First-principles data

Compound & System & Method & Minimum non-bonding separation of adsorbate Hf from surface O [angstrom] & Maximum change in Hf–Cl bond length upon adsorption [angstrom] \\
\hline
HfCl$_{4}$ on the dehydroxylated, siloxane-bridged α-quartz SiO$_{2}$(0001) surface & intact molecule, surface coverage 0.70 nm^-2 & r²SCAN+rVV10 & 3.59 & 0.005 \\